r2SCAN predicts that P-4m2 InAlP2 doped with 1.4×10²¹ cm⁻³ Ge (12.5% of the Al sites) (chemically ordered alloy, periodic neutral impurities, r2SCAN lattice of the undoped host, spin-orbit coupling neglected) (remark: not checked against measurements) has a computed mean energy of the majority-spin impurity band in the gap (above the valence band edge) of 1.57 eV, a computed bottom of the majority-spin impurity band in the gap (above the valence band edge) of 1.25 eV, a computed top of the majority-spin impurity band in the gap (above the valence band edge) of 1.69 eV, a filling of the majority-spin impurity band in the gap of 95 %, a share on Ge of the majority-spin impurity band in the gap of 28 % and a share on Ge's neighbors of the majority-spin impurity band in the gap of 43 %.

r2SCAN gives heavily Ge-doped InAlP2 (P-4m2) with 3.12% substitution on the Al sublattice (3.4×10²⁰ cm⁻³) (chemically ordered alloy, periodic neutral impurities, r2SCAN lattice of the undoped host, spin-orbit coupling neglected) (remark: not checked against measurements) a computed mean energy of the majority-spin impurity band in the gap (above the valence band edge) of 1.55 eV, a computed bottom of the majority-spin impurity band in the gap (above the valence band edge) of 1.32 eV, a computed top of the majority-spin impurity band in the gap (above the valence band edge) of 1.63 eV, a filling of the majority-spin impurity band in the gap of 95 %, a share on Ge of the majority-spin impurity band in the gap of 28 % and a share on Ge's neighbors of the majority-spin impurity band in the gap of 43 %.